- MoS2/MoS2/WS2 trilayer (bottom to top) with AbA BaB AbA stacking, anion positions in capital letters, lowest plane first, strained to remove the lattice mismatch: rev-vdW-DF2 (remark: not checked against measurements) spacing between the facing atomic planes of layers 1 and 2 (from the bottom) 3.047 Å, spacing between the facing atomic planes of layers 2 and 3 (from the bottom) 3.052 Å
- a 5-layer stack of MoS2 in AbA BaB AcA CaC AcA stacking, sites lettered from the bottom, anions in capitals: LDA (remark: not checked against measurements) spacing between the facing atomic planes of layers 1 and 2 (from the bottom) 2.926 Å, spacing between the facing atomic planes of layers 2 and 3 (from the bottom) 2.894 Å, spacing between the facing atomic planes of layers 3 and 4 (from the bottom) 2.927 Å, spacing between the facing atomic planes of layers 4 and 5 (from the bottom) 2.926 Å
- AbA-BcB-AbA-BcB-AbA-BcB-stacked 6-layer WS2, stacking sequence read from the bottom up, capital letters denote anions: optB86b-vdW (remark: not checked against measurements) spacing between the facing atomic planes of layers 1 and 2 (from the bottom) 3.067 Å, spacing between the facing atomic planes of layers 2 and 3 (from the bottom) 3.066 Å, spacing between the facing atomic planes of layers 3 and 4 (from the bottom) 3.065 Å, spacing between the facing atomic planes of layers 4 and 5 (from the bottom) 3.065 Å, spacing between the facing atomic planes of layers 5 and 6 (from the bottom) 3.068 Å
- 3-layer stack of H-MoTe2 in AbA BcB AbA stacking, stacking sequence read from the bottom up, capital letters denote anions: optB86b-vdW (remark: not checked against measurements) spacing between the facing atomic planes of layers 1 and 2 (from the bottom) 3.446 Å, spacing between the facing atomic planes of layers 2 and 3 (from the bottom) 3.446 Å
- a 3-layer stack of GaSe in AbbA BccB CbbC stacking, sites lettered from the bottom, anions in capitals: LDA (remark: not checked against measurements) spacing between the facing atomic planes of layers 1 and 2 (from the bottom) 3.096 Å, spacing between the facing atomic planes of layers 2 and 3 (from the bottom) 3.144 Å
- 5-layer stack of BN in Ab Bc Cb Bc Ca stacking, stacking sequence read from the bottom up, capital letters denote anions: optB86b-vdW (remark: not checked against measurements) spacing between the facing atomic planes of layers 1 and 2 (from the bottom) 3.260 Å, spacing between the facing atomic planes of layers 2 and 3 (from the bottom) 3.263 Å, spacing between the facing atomic planes of layers 3 and 4 (from the bottom) 3.259 Å, spacing between the facing atomic planes of layers 4 and 5 (from the bottom) 3.255 Å
- stack of α-In2Se3 (fourfold side down), α-In2Se3 (fourfold side up) and α-In2Se3 (fourfold side down) (bottom to top) in AbBcA CaBbC AbBcA stacking, stacking sequence read from the bottom up, capital letters denote anions: optB86b-vdW (remark: not checked against measurements) spacing between the facing atomic planes of layers 1 and 2 (from the bottom) 3.010 Å, spacing between the facing atomic planes of layers 2 and 3 (from the bottom) 2.960 Å
- a stack of MoSe2, WSe2 and MoSe2 (bottom to top) in AbA BcB AbA stacking, sites lettered from the bottom, anions in capitals, strained to a common lattice: LDA (remark: not checked against measurements) spacing between the facing atomic planes of layers 1 and 2 (from the bottom) 3.066 Å, spacing between the facing atomic planes of layers 2 and 3 (from the bottom) 3.066 Å
- 5-layer stack of WSe2 in AbA BcB CaC BcB AbA stacking, stacking sequence read from the bottom up, capital letters denote anions: optB86b-vdW (remark: not checked against measurements) spacing between the facing atomic planes of layers 1 and 2 (from the bottom) 3.197 Å, spacing between the facing atomic planes of layers 2 and 3 (from the bottom) 3.196 Å, spacing between the facing atomic planes of layers 3 and 4 (from the bottom) 3.196 Å, spacing between the facing atomic planes of layers 4 and 5 (from the bottom) 3.197 Å
- 3-layer MoSe2 with AbA BcB AbA stacking, stacking sequence read from the bottom up, capital letters denote anions: rev-vdW-DF2 (remark: not checked against measurements) spacing between the facing atomic planes of layers 1 and 2 (from the bottom) 3.157 Å, spacing between the facing atomic planes of layers 2 and 3 (from the bottom) 3.157 Å
- a stack of α-In2Se3-type In2S3 (fourfold side up), α-In2Se3-type In2S3 (fourfold side down) and α-In2Se3-type In2S3 (fourfold side up) (bottom to top) in AcBbA BcCaB CbAaC stacking, sites lettered from the bottom, anions in capitals: optB86b-vdW (remark: not checked against measurements) spacing between the facing atomic planes of layers 1 and 2 (from the bottom) 2.958 Å, spacing between the facing atomic planes of layers 2 and 3 (from the bottom) 2.897 Å
- a 4-layer stack of InSe in AbbA CaaC AccA CaaC stacking, sites lettered from the bottom, anions in capitals: rev-vdW-DF2 (remark: not checked against measurements) spacing between the facing atomic planes of layers 1 and 2 (from the bottom) 3.008 Å, spacing between the facing atomic planes of layers 2 and 3 (from the bottom) 3.074 Å, spacing between the facing atomic planes of layers 3 and 4 (from the bottom) 3.079 Å
- 3-layer stack of MoSi2N4 in AbBcBbA BaAcAaB AbBcBbA stacking, stacking sequence read from the bottom up, capital letters denote anions: LDA (remark: not checked against measurements) spacing between the facing atomic planes of layers 1 and 2 (from the bottom) 2.856 Å, spacing between the facing atomic planes of layers 2 and 3 (from the bottom) 2.856 Å
- 4-layer stack of WSi2N4 in AbBcBbA BcCaCcB AbBcBbA BcCaCcB stacking, stacking sequence read from the bottom up, capital letters denote anions: rev-vdW-DF2 (remark: not checked against measurements) spacing between the facing atomic planes of layers 1 and 2 (from the bottom) 2.996 Å, spacing between the facing atomic planes of layers 2 and 3 (from the bottom) 2.996 Å, spacing between the facing atomic planes of layers 3 and 4 (from the bottom) 2.996 Å